{"compound": "orthorhombic In3AlSbAs3", "space_group": "Amm2", "method": "r2SCAN", "remark": "doubtful: the gap is so narrow that the bands may be inverted", "CBM effective mass [m_0]": 0.03}